Relaxed structures from a DFT study of these cases:
- tetraisopropoxohafnium adsorbed on a full inhibitor layer of aniline (bound by aniline + OH* → C6H6N* + H2O; 4.2 per nm²) on amorphous HfO2 with 6.7 OH per nm²
- the reaction [C6H6N]* + Hf(OiPr)4 → OiPr* + [C6H6N]Hf(OiPr)3 (Hf(OiPr)4 = tetraisopropoxohafnium) at a full inhibitor layer of aniline (bound by aniline + OH* → C6H6N* + H2O; 4.2 per nm²) on amorphous HfO2 with 6.7 OH per nm²
- the reaction O-H* + Hf(OiPr)4 → O-Hf(OiPr)3* + iPrOH (Hf(OiPr)4 = tetraisopropoxohafnium) at a full inhibitor layer of aniline (bound by aniline + OH* → C6H6N* + H2O; 4.2 per nm²) on amorphous HfO2 with 6.7 OH per nm²
- tetraisopropoxohafnium adsorbed on a full inhibitor layer of aniline (bound by aniline + OH* → C6H6N* + H2O; 4.2 per nm²), less one molecule per cell, on amorphous HfO2 with 6.7 OH per nm²
- the reaction [C6H6N]* + Hf(OiPr)4 → OiPr* + [C6H6N]Hf(OiPr)3 (Hf(OiPr)4 = tetraisopropoxohafnium) at a full inhibitor layer of aniline (bound by aniline + OH* → C6H6N* + H2O; 4.2 per nm²), less one molecule per cell, on amorphous HfO2 with 6.7 OH per nm²
- the reaction O-H* + Hf(OiPr)4 → O-Hf(OiPr)3* + iPrOH (Hf(OiPr)4 = tetraisopropoxohafnium) at a full inhibitor layer of aniline (bound by aniline + OH* → C6H6N* + H2O; 4.2 per nm²), less one molecule per cell, on amorphous HfO2 with 6.7 OH per nm²

They can include metastable forms and reference structures, such as a clean host or a free molecule. Learned potentials proposed many of the starting structures, and made any amorphous part.

A slab (C30H39Hf28N5O58), relaxed in r2SCAN+rVV10 with the first 49 atoms held:
160
Lattice="11.0452 0 0 -0.3012 10.8186 0 0 0 32.5" pbc="T T F"
H 3.936 6.808 6
O 4.147 7.473 6.655
H 0.503 1.544 7.021
H 2.618 3.776 7.005
O 1.034 0.885 7.479
O 1.971 3.436 7.627
H 6.892 8.544 7.691
O 1.544 9.102 7.869
O 9.528 8.735 8.066
Hf 3.057 7.979 8.209
H 4.377 10.627 8.22
O 2.018 6.307 8.3
O 4.565 9.685 8.312
O 6.901 8.257 8.61
Hf -0.088 9.996 8.559
O 10.165 4.413 8.75
Hf 2.333 1.742 8.914
O 4.261 1.958 8.916
Hf 1.026 4.792 8.981
H 6.879 6.044 8.958
O 9.872 0.572 9.287
O 6.962 5.309 9.578
O 7.571 2.533 9.751
Hf 8.725 8.243 9.782
O 1.72 0.124 9.932
Hf 5.617 9.168 10.042
O 1.548 3.061 10.13
Hf 8.717 4.309 10.109
O 3.958 7.954 10.117
Hf 5.618 2.347 10.356
O 9.403 6.454 10.389
O 10.53 9.066 10.431
O 5.564 0.263 10.567
Hf 8.797 1.012 10.78
O 7.66 9.826 10.836
O 0.983 5.385 10.872
O 5.046 4.194 10.951
O 6.887 7.56 10.973
O 9.74 2.813 11.216
Hf 6.206 5.764 11.69
O 1.466 8.172 11.661
Hf 0.733 10.249 11.7
Hf -0.152 6.857 11.828
Hf 0.517 3.438 11.92
O 7.726 4.499 11.956
O 4.279 2.079 12.061
O 6.846 1.814 12.203
Hf 3.387 7.977 12.179
O 5.192 9.052 12.168
O 9.962 0.188 12.263
O 1.002 1.493 12.349
O 4.178 6.126 12.35
Hf 5.152 0.294 12.648
O 10.276 5.037 12.581
O 2.79 10.182 12.553
Hf 4.046 3.956 12.815
O 9.397 8.109 12.79
Hf 7.376 8.695 12.756
O 2.074 4.036 13.154
O 6.746 6.89 13.476
O 6.696 10.461 13.512
Hf 7.477 3.153 13.568
O 5.807 4.339 13.613
O 0.434 9.918 13.723
O 0.368 6.871 13.908
Hf 10.773 1.071 13.985
O -0.055 3.152 14.186
O 8.848 1.753 14.304
O 2.995 8.101 14.265
O 4.449 0.031 14.565
Hf 10.229 5.146 14.561
Hf 10.143 8.615 14.747
O 3.87 2.83 14.813
O 8.285 4.698 14.823
Hf 2.219 10.072 14.78
O 6.487 1.904 14.944
O 7.93 8.752 14.875
H 5.704 4.957 15.005
O 1.574 1.235 15.082
Hf 1.872 3.343 15.098
Hf 7.898 0.152 15.176
O 3.224 5.261 15.207
Hf 7.473 6.662 15.375
Hf 1.885 6.804 15.378
O 9.617 10.541 15.375
O 9.484 6.825 15.598
O 0.754 5.016 15.783
O 0.941 8.638 15.841
Hf 4.851 1.488 15.911
O 5.819 5.384 15.927
H 7.559 3.365 16.625
O 6.513 0.156 16.713
N 3.098 10.687 16.869
Hf 4.156 4.848 17.003
H 3.858 10.044 17.105
H 0.836 0.565 17.24
O 2.55 3.46 17.15
N 6.876 7.459 17.235
N 2.747 6.677 17.432
H 5.955 7.161 17.541
H 3.5 7.364 17.524
H 9.397 8.314 17.475
H 6.282 10.42 17.511
N 5.142 2.865 17.683
C 7.57 3.247 17.698
H 2.201 2.881 17.843
H 9.668 3.648 17.85
H 0.462 5.407 17.995
C 2.804 0.318 18.067
C 1.463 0.721 18.109
C 7.341 8.416 18.105
C 8.682 8.836 18.1
H 4.451 2.58 18.381
C 6.38 2.974 18.378
C 8.757 3.421 18.399
C 1.856 6.957 18.506
H 6.073 5.675 18.715
C 0.684 6.215 18.68
N 5.059 5.599 18.752
H 10.177 10.083 18.949
C 9.128 9.819 18.967
H 5.458 8.655 19.133
C 6.482 9.016 19.056
H 4.607 0.145 19.233
C 3.568 0.465 19.238
C 0.938 1.319 19.253
H 10.944 1.629 19.251
H 3.041 8.574 19.273
C 2.129 7.998 19.394
H 2.779 4.596 19.686
C 10.862 6.519 19.722
C 6.418 2.865 19.772
C 8.786 3.324 19.786
H 9.946 5.947 19.83
C 6.943 10 19.924
C 8.266 10.426 19.874
C 4.629 5.643 20.069
H 5.495 2.694 20.316
H 9.711 3.479 20.33
C 3.031 1.04 20.382
C 1.715 1.493 20.392
C 3.397 5.078 20.439
C 1.264 8.292 20.436
H 8.921 0.382 20.542
C 7.606 3.043 20.465
C 0.099 7.552 20.607
H 6.261 10.436 20.646
H 6.374 6.65 20.822
C 5.408 6.226 21.082
H 1.502 9.107 21.11
H 3.649 1.146 21.267
H 1.302 1.96 21.278
H 10.456 7.791 21.408
H 7.602 2.979 21.548
C 2.939 5.146 21.745
H 1.969 4.727 21.989
C 4.953 6.274 22.391
C 3.711 5.748 22.734
H 5.575 6.734 23.151
H 3.355 5.802 23.755

A slab (C42H67Hf29N5O62), relaxed in r2SCAN+rVV10 with the first 49 atoms held:
205
Lattice="11.0452 0 0 -0.3012 10.8186 0 0 0 35" pbc="T T F"
H 3.936 6.808 6
O 4.147 7.473 6.655
H 0.503 1.544 7.021
H 2.618 3.776 7.005
O 1.034 0.885 7.479
O 1.971 3.436 7.627
H 6.892 8.544 7.691
O 1.544 9.102 7.869
O 9.528 8.735 8.066
Hf 3.057 7.979 8.209
H 4.377 10.627 8.22
O 2.018 6.307 8.3
O 4.565 9.685 8.311
O 6.901 8.257 8.61
Hf -0.088 9.996 8.559
O 10.165 4.413 8.75
Hf 2.333 1.742 8.914
O 4.261 1.958 8.916
Hf 1.026 4.792 8.981
H 6.879 6.044 8.958
O 9.872 0.572 9.287
O 6.962 5.309 9.578
O 7.571 2.533 9.751
Hf 8.725 8.243 9.782
O 1.72 0.124 9.932
Hf 5.617 9.168 10.042
O 1.548 3.061 10.13
Hf 8.717 4.309 10.109
O 3.958 7.954 10.117
Hf 5.618 2.347 10.356
O 9.403 6.454 10.389
O 10.53 9.066 10.431
O 5.564 0.263 10.567
Hf 8.797 1.012 10.78
O 7.66 9.826 10.836
O 0.983 5.385 10.872
O 5.046 4.194 10.951
O 6.887 7.56 10.973
O 9.74 2.813 11.216
Hf 6.206 5.764 11.69
O 1.466 8.172 11.661
Hf 0.733 10.249 11.7
Hf -0.152 6.857 11.828
Hf 0.517 3.438 11.92
O 7.726 4.499 11.956
O 4.279 2.079 12.061
O 6.846 1.814 12.203
Hf 3.387 7.977 12.179
O 5.192 9.052 12.168
O 9.966 0.187 12.261
O 1.005 1.497 12.356
O 4.174 6.136 12.355
O 10.285 5.041 12.6
O 2.781 10.181 12.575
Hf 5.168 0.309 12.654
Hf 4.044 3.947 12.798
O 9.401 8.103 12.801
Hf 7.374 8.695 12.761
O 2.066 4.09 13.148
O 6.743 6.895 13.48
O 6.699 10.465 13.511
Hf 7.443 3.171 13.585
O 5.792 4.378 13.613
O 0.424 9.902 13.728
O 0.402 6.857 13.929
Hf 10.757 1.066 13.985
O -0.047 3.149 14.195
O 8.835 1.773 14.304
O 2.991 8.079 14.268
O 4.455 0.067 14.56
O 3.859 2.812 14.646
Hf 10.252 5.145 14.588
O 8.291 4.713 14.822
Hf 10.125 8.622 14.753
Hf 2.232 10.104 14.758
O 6.452 1.93 14.949
O 7.921 8.747 14.878
O 1.571 1.202 15.061
Hf 1.878 3.332 15.061
H 5.632 5.024 15.134
Hf 7.868 0.188 15.177
O 3.16 5.174 15.359
Hf 7.471 6.655 15.378
Hf 1.898 6.845 15.414
O 9.592 10.549 15.372
O 9.488 6.822 15.592
Hf 4.769 1.573 15.917
O 0.755 5.002 15.869
O 0.925 8.616 15.875
O 5.794 5.468 16.023
O 6.484 0.187 16.707
H 7.733 3.578 16.652
H 4.086 7.546 16.774
N 3.146 10.677 16.816
O 2.835 3.042 16.951
H 3.944 10.062 16.986
Hf 4.079 4.839 17.105
N 3.334 7.026 17.237
H 0.899 0.485 17.296
N 6.977 7.468 17.285
H 9.575 8.02 17.458
H 6.326 10.514 17.536
H 6.023 7.305 17.578
H 2.397 2.7 17.743
N 5.324 2.94 17.655
C 7.75 3.324 17.702
H 9.86 3.646 17.898
C 2.892 0.222 18.054
C 7.56 8.419 18.094
C 8.945 8.647 18.076
C 1.543 0.576 18.163
H 1.072 8.128 18.169
C 6.556 2.981 18.345
H 4.638 2.659 18.359
C 8.944 3.36 18.411
H 0.93 5.082 18.517
C 3.112 7.584 18.541
C 1.856 8.065 18.915
C 9.526 9.577 18.919
H 10.596 9.712 18.87
O 3.522 4.788 18.982
H 5.731 9.054 19.041
C 6.803 9.2 18.993
H 4.757 0.084 19.126
C 3.702 0.337 19.195
H 1.094 3.474 19.253
H 5.071 7.084 19.283
C 1.029 1.012 19.378
H -0.019 1.283 19.427
C 1.156 4.547 19.444
C 4.115 7.541 19.513
C 6.599 2.665 19.71
C 8.977 3.056 19.768
H 7.996 5.783 19.833
C 8.771 10.307 19.829
C 7.399 10.106 19.857
C 2.518 4.955 19.976
H 5.682 2.392 20.226
H 0.384 4.804 20.173
H 2.45 6.012 20.224
H 10.074 7.045 20.197
C 1.618 8.474 20.223
H 9.904 3.107 20.325
C 3.176 0.765 20.402
C 7.797 2.703 20.409
H 9.538 0.191 20.508
C 1.83 1.098 20.507
H 0.638 8.845 20.494
H 6.779 10.667 20.545
H 5.921 5.012 20.776
C 8.182 6.26 20.79
C 3.887 7.969 20.813
H 3.241 3.21 21.045
C 9.355 6.965 21.004
C 2.924 4.23 21.248
C 2.628 8.432 21.176
H 3.83 0.864 21.26
H 1.422 1.45 21.448
H 7.808 2.453 21.466
H 4.688 7.895 21.541
H 3.746 4.776 21.717
N 6.126 5.292 21.73
C 7.243 6.115 21.826
H 2.088 4.201 21.953
C 9.622 7.563 22.234
H 2.436 8.759 22.192
H 5.163 10.555 22.259
H 10.547 8.104 22.392
H 9.625 4.545 22.565
H 6.979 0.345 22.955
O 5.192 2.31 23.036
H 9.944 2.838 22.954
C 7.491 6.778 23.042
C 5.959 0.03 23.188
C 8.673 7.477 23.245
H 3.227 0.47 23.301
C 9.943 3.858 23.351
Hf 5.951 4.065 23.396
H 3.036 6.433 23.408
H -0.082 4.116 23.644
H 6.737 6.746 23.827
H 5.714 9.967 23.832
C 5.196 1.151 23.87
O 7.681 3.696 24.129
C 3.765 0.762 24.205
H 4.217 7.469 24.223
H 8.842 7.969 24.196
C 3.368 6.8 24.382
C 9.008 3.947 24.546
H 2.301 4.245 24.53
H 3.239 1.6 24.664
O 4.85 4.943 24.704
H 5.717 1.397 24.81
H 2.553 7.373 24.832
H 9.048 4.97 24.944
H 3.449 10.737 24.899
H 9.348 1.945 25.258
C 3.764 5.633 25.274
C 2.609 4.668 25.49
C 9.381 2.967 25.644
H 1.751 5.177 25.936
H 10.391 3.165 26.011
H 2.91 3.851 26.147
H 4.09 6.021 26.249
H 8.685 3.043 26.481

A slab (C27H40Hf28N4O59), relaxed in r2SCAN+rVV10 with the first 49 atoms held:
158
Lattice="11.0452 0 0 -0.3012 10.8186 0 0 0 35" pbc="T T F"
H 3.936 6.808 6
O 4.147 7.473 6.655
H 0.503 1.544 7.021
H 2.618 3.776 7.005
O 1.034 0.885 7.479
O 1.971 3.436 7.627
H 6.892 8.544 7.691
O 1.544 9.102 7.869
O 9.528 8.735 8.066
Hf 3.057 7.979 8.209
H 4.377 10.627 8.22
O 2.018 6.307 8.3
O 4.565 9.685 8.311
O 6.901 8.257 8.61
Hf -0.088 9.996 8.559
O 10.165 4.413 8.75
Hf 2.333 1.742 8.914
O 4.261 1.958 8.916
Hf 1.026 4.792 8.981
H 6.879 6.044 8.958
O 9.872 0.572 9.287
O 6.962 5.309 9.578
O 7.571 2.533 9.751
Hf 8.725 8.243 9.782
O 1.72 0.124 9.932
Hf 5.617 9.168 10.042
O 1.548 3.061 10.13
Hf 8.717 4.309 10.109
O 3.958 7.954 10.117
Hf 5.618 2.347 10.356
O 9.403 6.454 10.389
O 10.53 9.066 10.431
O 5.564 0.263 10.567
Hf 8.797 1.012 10.78
O 7.66 9.826 10.836
O 0.983 5.385 10.872
O 5.046 4.194 10.951
O 6.887 7.56 10.973
O 9.74 2.813 11.216
Hf 6.206 5.764 11.69
O 1.466 8.172 11.661
Hf 0.733 10.249 11.7
Hf -0.152 6.857 11.828
Hf 0.517 3.438 11.92
O 7.726 4.499 11.956
O 4.279 2.079 12.061
O 6.846 1.814 12.203
Hf 3.387 7.977 12.179
O 5.192 9.052 12.168
O 9.964 0.187 12.264
O 1.002 1.497 12.356
O 4.175 6.135 12.354
O 10.288 5.041 12.602
O 2.781 10.182 12.573
Hf 5.162 0.307 12.658
Hf 4.044 3.948 12.799
O 9.403 8.103 12.804
Hf 7.377 8.693 12.76
O 2.066 4.084 13.147
O 6.748 6.895 13.482
O 6.701 10.463 13.505
Hf 7.444 3.17 13.579
O 5.794 4.378 13.611
O 0.424 9.904 13.729
O 0.4 6.857 13.931
Hf 10.759 1.067 13.986
O -0.045 3.151 14.2
O 8.837 1.778 14.305
O 2.993 8.077 14.267
O 4.453 0.05 14.568
O 3.861 2.808 14.647
Hf 10.256 5.147 14.591
O 8.294 4.725 14.809
Hf 10.13 8.623 14.757
Hf 2.227 10.098 14.767
O 6.446 1.919 14.93
O 7.925 8.749 14.879
O 1.572 1.204 15.06
Hf 1.881 3.333 15.062
H 5.648 5.033 15.1
Hf 7.868 0.189 15.168
O 3.166 5.173 15.336
Hf 7.481 6.664 15.382
Hf 1.901 6.837 15.411
O 9.592 10.549 15.378
O 9.496 6.828 15.608
Hf 4.77 1.564 15.915
O 0.761 5.001 15.874
O 0.935 8.619 15.875
O 5.803 5.47 15.997
H 7.763 3.45 16.542
O 6.482 0.177 16.691
H 4.052 7.554 16.823
N 3.128 10.691 16.837
O 2.85 3.043 16.955
H 3.919 10.067 17.014
Hf 4.112 4.828 17.077
N 3.298 7.005 17.245
H 0.877 0.549 17.261
N 6.963 7.474 17.289
H 5.988 7.348 17.529
H 6.327 10.521 17.528
N 5.364 2.914 17.622
C 7.791 3.293 17.609
H 9.566 7.898 17.615
H 2.41 2.708 17.749
H 9.901 3.647 17.751
C 2.836 0.19 18.073
C 7.539 8.396 18.133
C 1.492 0.574 18.153
H 0.921 7.746 18.247
C 8.934 8.55 18.206
C 6.605 3.013 18.292
C 8.991 3.41 18.298
H 4.692 2.668 18.351
C 3.032 7.509 18.556
H 1.03 5.005 18.947
O 3.664 4.779 18.965
C 1.731 7.801 18.966
H 5.69 9.139 18.951
C 6.768 9.231 18.973
C 9.505 9.47 19.067
H 10.581 9.567 19.077
H 5.05 7.26 19.248
H 4.345 10.747 19.208
C 3.598 0.207 19.252
C 0.941 0.95 19.372
H 10.948 1.255 19.396
H 1.374 3.354 19.512
C 4.056 7.603 19.502
C 6.662 2.839 19.681
C 9.038 3.246 19.678
C 1.424 4.411 19.775
C 7.351 10.13 19.855
C 8.73 10.263 19.91
C 2.839 4.837 20.114
H 5.748 2.621 20.222
H 9.973 3.351 20.212
C 1.47 8.156 20.286
C 7.864 2.956 20.363
C 3.027 0.544 20.468
C 1.691 0.922 20.54
H 2.794 5.869 20.455
H 6.717 10.744 20.486
H 9.489 0.151 20.589
H 0.774 4.571 20.639
H 0.449 8.347 20.593
C 3.804 8.009 20.804
H 3.553 2.972 20.937
C 3.467 4.02 21.228
C 2.501 8.275 21.207
H 3.635 0.514 21.366
H 7.881 2.823 21.439
H 1.249 1.209 21.486
H 4.462 4.406 21.457
H 4.625 8.068 21.51
H 2.856 4.075 22.132
H 2.289 8.566 22.229

A molecule (C15H27HfNO3), relaxed in r2SCAN+rVV10:
47
C15H27HfNO3
N 0.638 0.84 -1.936
C 1.35 1.966 -1.551
C 2.349 2.534 -2.356
C 3.075 3.632 -1.922
C 2.835 4.199 -0.674
C 1.838 3.653 0.128
C 1.1 2.562 -0.302
H 0.834 0.582 -2.896
H 2.557 2.093 -3.326
H 3.841 4.048 -2.566
H 3.406 5.055 -0.338
H 1.623 4.089 1.097
H 0.297 2.175 0.322
Hf -0.286 -0.475 -0.63
C -1.228 -4.222 -1.025
C -1.56 -3.138 -2.035
C -3.052 -2.862 -2.116
O -0.879 -1.95 -1.697
H -0.15 -4.373 -0.967
H -1.698 -5.168 -1.3
H -1.59 -3.933 -0.035
H -1.199 -3.448 -3.024
H -3.256 -2.07 -2.836
H -3.425 -2.544 -1.139
H -3.598 -3.757 -2.419
C -3.936 0.118 1.133
C -2.646 0.917 1.204
C -2.026 0.885 2.591
O -1.73 0.412 0.263
H -4.684 0.526 1.815
H -3.745 -0.922 1.412
H -4.341 0.136 0.121
H -2.858 1.96 0.93
H -1.802 -0.147 2.874
H -1.095 1.454 2.609
H -2.706 1.308 3.332
C 1.992 -0.153 2.667
C 2.186 -1.039 1.448
C 3.374 -0.601 0.609
O 1.016 -1.013 0.659
H 1.114 -0.466 3.233
H 1.854 0.884 2.352
H 2.864 -0.202 3.322
H 2.337 -2.076 1.777
H 3.476 -1.238 -0.271
H 4.298 -0.659 1.187
H 3.236 0.431 0.276

A slab (C36H62Hf29N4O63), relaxed in r2SCAN+rVV10 with the first 49 atoms held:
194
Lattice="11.0452 0 0 -0.3012 10.8186 0 0 0 35" pbc="T T F"
H 3.936 6.808 6
O 4.147 7.473 6.655
H 0.503 1.544 7.021
H 2.618 3.776 7.005
O 1.034 0.885 7.479
O 1.971 3.436 7.627
H 6.892 8.544 7.691
O 1.544 9.102 7.869
O 9.528 8.735 8.066
Hf 3.057 7.979 8.209
H 4.377 10.627 8.22
O 2.018 6.307 8.3
O 4.565 9.685 8.311
O 6.901 8.257 8.61
Hf -0.088 9.996 8.559
O 10.165 4.413 8.75
Hf 2.333 1.742 8.914
O 4.261 1.958 8.916
Hf 1.026 4.792 8.981
H 6.879 6.044 8.958
O 9.872 0.572 9.287
O 6.962 5.309 9.578
O 7.571 2.533 9.751
Hf 8.725 8.243 9.782
O 1.72 0.124 9.932
Hf 5.617 9.168 10.042
O 1.548 3.061 10.13
Hf 8.717 4.309 10.109
O 3.958 7.954 10.117
Hf 5.618 2.347 10.356
O 9.403 6.454 10.389
O 10.53 9.066 10.431
O 5.564 0.263 10.567
Hf 8.797 1.012 10.78
O 7.66 9.826 10.836
O 0.983 5.385 10.872
O 5.046 4.194 10.951
O 6.887 7.56 10.973
O 9.74 2.813 11.216
Hf 6.206 5.764 11.69
O 1.466 8.172 11.661
Hf 0.733 10.249 11.7
Hf -0.152 6.857 11.828
Hf 0.517 3.438 11.92
O 7.726 4.499 11.956
O 4.279 2.079 12.061
O 6.846 1.814 12.203
Hf 3.387 7.977 12.179
O 5.192 9.052 12.168
O 9.966 0.187 12.262
O 1.002 1.494 12.352
O 4.178 6.127 12.353
Hf 5.154 0.297 12.645
O 10.282 5.038 12.59
O 2.789 10.191 12.553
Hf 4.043 3.953 12.817
O 9.397 8.109 12.8
Hf 7.372 8.691 12.76
O 2.069 4.034 13.146
O 6.748 6.887 13.476
O 6.7 10.461 13.511
Hf 7.479 3.156 13.567
O 5.807 4.339 13.613
O 0.437 9.911 13.729
O 0.386 6.871 13.909
Hf 10.777 1.073 13.986
O -0.049 3.157 14.205
O 2.982 8.109 14.248
O 8.852 1.757 14.3
O 4.456 0.037 14.561
Hf 10.242 5.15 14.574
Hf 10.138 8.617 14.75
O 3.867 2.814 14.783
O 8.291 4.703 14.825
Hf 2.226 10.088 14.773
O 6.492 1.914 14.948
O 7.918 8.744 14.89
H 5.711 4.95 14.995
O 1.576 1.229 15.081
Hf 1.874 3.36 15.1
Hf 7.896 0.161 15.172
O 3.184 5.217 15.19
Hf 7.477 6.654 15.383
Hf 1.892 6.827 15.381
O 9.613 10.539 15.367
O 9.491 6.827 15.595
O 0.749 5.037 15.826
Hf 4.847 1.502 15.908
O 5.825 5.388 15.916
O 0.943 8.625 15.87
O 6.514 0.171 16.71
H 7.598 3.527 16.665
N 3.117 10.677 16.852
Hf 4.147 4.901 16.98
H 3.863 10.002 17.037
O 2.601 3.437 17.123
O 3.015 6.728 17.171
H 0.954 0.824 17.263
N 6.947 7.362 17.309
H 9.452 8.265 17.417
H 6.287 10.435 17.508
N 5.178 2.904 17.658
C 7.596 3.339 17.729
H 6.063 7.026 17.681
H 2.223 2.972 17.881
H 9.672 3.81 17.952
H 2.956 7.224 17.998
C 8.75 8.826 18.022
C 2.845 0.226 18.085
C 7.414 8.393 18.088
C 1.56 0.787 18.159
H 4.476 2.622 18.344
C 6.405 2.978 18.367
C 8.763 3.502 18.464
H 10.251 10.152 18.736
C 9.208 9.871 18.808
N 4.596 5.423 18.965
C 6.57 9.067 19
H 5.547 8.722 19.104
H 5.476 4.961 19.201
C 3.578 0.12 19.277
H 4.263 10.487 19.252
C 1.073 1.289 19.364
H 0.077 1.72 19.386
H 9.753 5.964 19.575
H 2.181 6.411 19.621
C 6.428 2.754 19.749
C 8.365 10.524 19.701
C 8.773 3.307 19.842
H 10.762 7.407 19.757
C 7.044 10.101 19.8
C 4.313 6.336 19.971
C 3.011 6.831 20.181
H 9.03 0.518 20.314
H 5.511 2.459 20.251
C 10.228 6.625 20.302
H 9.675 3.475 20.42
C 3.076 0.6 20.478
C 1.827 1.211 20.531
C 7.6 2.921 20.476
H 6.37 10.582 20.502
H 8.441 7.765 20.608
H 6.338 6.406 20.699
C 5.33 6.792 20.826
H -0.097 6.047 20.89
C 9.185 7.241 21.221
C 2.765 7.792 21.156
H 1.754 8.161 21.289
H 3.673 0.493 21.375
H 1.44 1.599 21.465
H 7.593 2.743 21.546
H 4.653 4.053 21.713
H 10.29 9.047 21.651
C 5.072 7.735 21.805
O 8.512 6.221 21.931
C 3.792 8.261 21.968
H 9.905 1.677 22.124
C 9.801 8.233 22.193
H 5.887 8.071 22.439
H 5.563 1.947 22.669
H 3.592 9 22.735
C 4.813 3.982 22.799
H 10.543 7.734 22.825
H 9.034 8.666 22.837
H 0.434 3.54 22.856
H 3.826 2.073 23.015
O 6.067 4.545 23.088
C 9.709 1.428 23.17
C 4.804 2.517 23.212
H 2.736 4.37 23.217
H 3.754 5.815 23.208
H 8.681 1.069 23.251
Hf 7.852 5.169 23.4
H 10.379 0.615 23.46
C 3.715 4.765 23.495
O 8.989 3.646 23.724
C 0.285 3.212 23.889
C 9.926 2.652 24.046
H 1.041 2.461 24.131
H 5.013 2.432 24.281
H 0.434 4.072 24.544
H 3.825 4.69 24.58
H 7.158 8.884 24.588
O 7.83 6.31 24.946
H 9.772 2.365 25.097
H 5.316 7.192 25.129
H 8.729 8.75 25.393
C 7.654 8.627 25.528
C 7.322 7.194 25.915
C 5.825 6.984 26.074
H 7.315 9.326 26.296
H 5.611 5.953 26.355
H 5.418 7.645 26.842
H 7.819 6.962 26.867
